With r²SCAN, we obtain for chalcopyrite CdGeAs2 [I-42d] (-3.6% biaxial strain in the (100) plane, other dimensions held) an average in-plane stress (σ_xx + σ_yy)/2 (tensile > 0) of -5.817 GPa.

With PET-OMat-S (machine-learned potential), we obtain for tetragonal HfNbV2N4 [P4/mmm] a ΔE_f of -1.2 eV per atom.

Calculations on orthorhombic Pb6S2SeTe3 [Pmmm] (+1.5% biaxial strain in the (001) plane, other dimensions held) with HSE yield a computed lowest direct bandgap of 0.512 eV, an E_strained − E_unstrained of 4.685 meV per atom and an average in-plane stress (σ_xx + σ_yy)/2 (tensile > 0) of 1.546 GPa.

With LDA, we obtain for TaCo2 [Fd-3m] a total magnetic moment per atom of 0.1 μB per atom.

With GGA-PBEsol, we obtain for cubic Cs2PbCrCl6 [Fm-3m] (spins alternating (001) planes) a volume of 29 Å3/atom.

With SCAN, we obtain for tetragonal ordered Sn0.625Ge0.375O [P4mm] (P4mm order with 50% unlike pairs) (remark: doubtful: it includes the strain energy of another functional's geometry) a ΔE_f of -1.3 eV per atom.

Calculations on Y2Ru2O7 [Fd-3m] (-1% uniaxial strain along [001]) with r²SCAN yield a computed energy gap of 0.0 eV.

With HSE, we obtain for trigonal RhSn4 [P3_121] a mean density of states in a window of roughly ±0.4 eV centred on E_F of 0.246 states/eV per atom.

Calculations on Na3ScCl6 [R3] (on the lattice of Na3LuCl6) with r²SCAN (remark: doubtful) yield a m_e* of 6.82 m_e.

With PET-MAD-S 1.6 (machine-learned potential), we obtain for trigonal ScTi3Bi2P2 [P3m1] a C44 of 80.56 GPa, a Hill-averaged Poisson ratio of 0.245, a polycrystalline longitudinal sound velocity of 4.956 km s⁻¹, a polycrystalline transverse sound velocity of 2.881 km s⁻¹ and a θ_D from elastic constants of 353.3 K.

With SevenNet-l3i5 (machine-learned potential), we obtain for Mn3FePb2F12 [C2] a B_0 of 63 GPa.

Calculations on orthorhombic CuAu5In2 [Pmm2] with r²SCAN yield a volume of 18 Å3/atom.

With GGA-PBEsol, we obtain for hexagonal HoFe3Zn2 [P6/mmm] a volume of 14 Å3/atom.

With MS1, we obtain for orthorhombic AgSn [Cmmm] (remark: doubtful) a k (589 nm) of 4.607.

Calculations on Pb3Be3S2Se4 [Cm] (+0.75% uniaxial strain along [010]) with PET-OMAD-S (machine-learned potential) yield an E_strained − E_unstrained of 0.227 meV per atom and an axial stress under uniaxial loading (tensile positive) of 0.419 GPa.

With MACE-MPA-0 (machine-learned potential), we obtain for trigonal SrCd2As2 [P-3m1] a ΔE_f of -0.6 eV per atom.